{"formula": "La2NpPuN6", "sg": "P2_1/c", "xc": "r2SCAN", "magnetization M [μB/atom]": 0.00}
{"formula": "C5H4CoNO3P", "sg": "P2_1/c", "xc": "r2SCAN+rVV10", "magnetization M [μB/atom]": 0.10}